DFT results

Compound, Space group, Functional, Refractive index at long wavelengths, Electronic permittivity, Refractive index at 589 nm, Birefringence at long wavelengths, Birefringence at 589 nm, Abbe number
K3PaGe2O8, #164, r2SCAN shifted to the HSE06 gap, 1.74, 3.02, 1.76, 0.040, 0.042, 40